DFT results

When W (Im-3m) is calculated with PBEsol, the single-crystal elastic constant C44 is 151.7 GPa, the Poisson's ratio from the Hill-averaged bulk and shear moduli is 0.291, the aggregate compressional wave velocity VP is 5.254 km/s, the aggregate shear-wave velocity VS is 2.851 km/s and the Debye characteristic temperature from elastic data is 378.1 K. In the lab, it shows a C44 of 161 GPa (cubic, single crystal, 298 K, adiabatic), a Poisson's ratio of 0.28 (bcc), a longitudinal speed of sound of 5410 m/s, or 5.41 km/s, a transverse speed of sound of 2.86 km/s (298 K) and a Debye temperature of 405 K (calorimetric, from specific heat at very low temperatures).
When Al2SeS (P-6m2) is calculated with MACE-MPA-0+D3(BJ) (machine-learned potential), the single-crystal elastic constant C44 is 14.17 GPa.
When Pb2GeSe3 (P-3m1) is calculated with PBE, the single-crystal elastic constant C44 is 46.46 GPa, the Poisson's ratio from the Hill-averaged bulk and shear moduli is 0.234, the aggregate compressional wave velocity VP is 3.590 km/s, the aggregate shear-wave velocity VS is 2.114 km/s and the Debye characteristic temperature from elastic data is 230.5 K.
When MnNi6Pt (P4/mmm) is calculated with MACE-MPA-0 (machine-learned potential), the single-crystal elastic constant C44 is 122.9 GPa.
When Ni2TeO6 (P4_2/mnm) is calculated with MACE-MPA-0 (machine-learned potential), the single-crystal elastic constant C44 is 64.26 GPa, the Poisson's ratio from the Hill-averaged bulk and shear moduli is 0.281, the aggregate compressional wave velocity VP is 6.060 km/s, the aggregate shear-wave velocity VS is 3.344 km/s and the Debye characteristic temperature from elastic data is 501.9 K.
When CdTiN2 (R-3m) is calculated with PET-OMat-S (machine-learned potential), the single-crystal elastic constant C44 is 25.26 GPa.
We ran PET-MAD-S 1.6 (machine-learned potential) on ZnReN2 (P63/mmc) (remark: doubtful: it relaxed to a cell whose proportions differ from the given one's by over 8%) and found that its single-crystal elastic constant C44 is 69.92 GPa, its Poisson's ratio from the Hill-averaged bulk and shear moduli is 0.304, its aggregate compressional wave velocity VP is 5.901 km/s, its aggregate shear-wave velocity VS is 3.131 km/s and its Debye characteristic temperature from elastic data is 488.3 K.
We ran SevenNet-l3i5 (machine-learned potential) on Hf4ZrCN4 (R3m) and found that its single-crystal elastic constant C44 is 148.0 GPa, its Poisson's ratio from the Hill-averaged bulk and shear moduli is 0.285, its aggregate compressional wave velocity VP is 5.979 km/s, its aggregate shear-wave velocity VS is 3.276 km/s and its Debye characteristic temperature from elastic data is 475.3 K.